Simulation summary

Q: What does r2SCAN meta-GGA give for Zr$_2$TiPd$_2$Ni$_2$As$_4$ (Pm)?
A: The mean nearest-neighbour (NN) distance of zirconium for a coordination number of 10 is 2.834 angstrom.